Simulation summary

According to DFT-r2SCAN, a neutral zinc vacancy defect in Sc$_{5}$Pd$_{4}$Zn in #123 (40-atom cell) has a mean outward shift of the defect site's first shell of neighbours of -0.073 Å and a largest shift of a host atom of 0.203 Å.